Computed values

GGA-PBEsol predicts that LiNbO₂S (Cc) (+2.25% biaxial strain in the (001) plane, other dimensions held) has a ⟨dNN⟩ of 2.015 Å, a shortest Nb–neighbor distance in the first coordination shell of 1.837 Å and a maximum distance from Nb to its first-shell neighbors of 2.222 Å.
r2SCAN meta-GGA predicts that LaBiAl2O6 (P-3m1) (on the lattice of LaYAl2O6) has a ⟨dNN⟩ of 1.932 Å and a Bi-site bond length averaged over the 6 nearest neighbours of 2.330 Å.
PBE+D3(BJ) gives trigonal Se (P3221) (-3.6% biaxial strain in the (0001) plane, other dimensions held) a ⟨dNN⟩ of 2.458 Å, a shortest Se–neighbor distance in the first coordination shell of 2.458 Å and a maximum distance from Se to its first-shell neighbors of 2.458 Å.
GGA-PBE predicts that Pb₂TiSnO₆ (R3m) (on the lattice of Pb2ZrSnO6) has a ⟨dNN⟩ of 2.075 Å and a Ti-site bond length averaged over the 6 nearest neighbours of 2.061 Å.
GGA-PBEsol gives Ta₂NbWCo₁₂ (I4/mmm) (+1.6% biaxial strain in the (001) plane, other dimensions held) a ⟨dNN⟩ of 2.537 Å, a shortest Ta–neighbor distance in the first coordination shell of 2.559 Å and a maximum distance from Ta to its first-shell neighbors of 2.578 Å.
GGA-PBEsol predicts that Ru₇Co (Cmmm) (on the lattice of Fe7Co) has a ⟨dNN⟩ of 2.363 Å and a Ru-site bond length averaged over the 8 nearest neighbours of 2.436 Å.
GGA-PBE predicts that InGa3AlSb5 (Imm2) (+2.4% biaxial strain in the (001) plane, other dimensions held) has a ⟨dNN⟩ of 2.762 Å, a shortest In–neighbor distance in the first coordination shell of 2.872 Å and a maximum distance from In to its first-shell neighbors of 2.872 Å.
GGA-PBE gives Ga₆N₅P (Cm) (+3% biaxial strain in the (001) plane, other dimensions held) a ⟨dNN⟩ of 2.038 Å, a shortest N–neighbor distance in the first coordination shell of 1.995 Å and a maximum distance from N to its first-shell neighbors of 2.097 Å.
DFT-LDA gives Hf₂Si₃C₃Sn₂ (R3m) (on the lattice of Ge2Si3C3Sn2) a ⟨dNN⟩ of 2.129 Å and an average distance from the Hf site to its first coordination shell of 2.671 Å.
r2SCAN meta-GGA predicts that CoAuSn₈ (C222) (on the lattice of PdAuSn8) has a ⟨dNN⟩ of 2.725 Å and a Co-site bond length averaged over the 8 nearest neighbours of 2.706 Å.
GGA-PBEsol predicts that ordered Ge₀.₅Si₀.₅O₂ (C2) (-1.5% uniaxial strain along [001], other dimensions held) has a ⟨dNN⟩ of 1.673 Å, a shortest Si–neighbor distance in the first coordination shell of 1.617 Å and a maximum distance from Si to its first-shell neighbors of 1.628 Å.
GGA-PBE gives Ga₂AlPSb₂ (P3m1) (on the lattice of Ga2AlAsSb2) a ⟨dNN⟩ of 2.565 Å and a P-site bond length averaged over the 4 nearest neighbours of 2.537 Å.